Simulation summary

[DFT (r2SCAN)] monoclinic RaIn₄Se₇ (space group Pc, monoclinic), temperature: 150: maximum directional lattice thermal conductivity at 150 K from the Boltzmann transport equation with r2SCAN = 0.49 W m-1 K-1, mean κ_lat at 150 K with no phonon–isotope scattering (r2SCAN phonon BTE) = 0.41 W m-1 K-1, relative weight of four-phonon processes in the scattering of heat-conducting phonons at 150 K (r2SCAN Boltzmann transport) = 9.9 %, κ-weighted median phonon MFP (r2SCAN, BTE, 150 K) = 10.7 nm, κ_lat along the a axis at 150 K from the phonon Boltzmann equation in r2SCAN = 0.48 W m-1 K-1, b-axis lattice thermal conductivity at 150 K from the Boltzmann transport equation with r2SCAN = 0.32 W m-1 K-1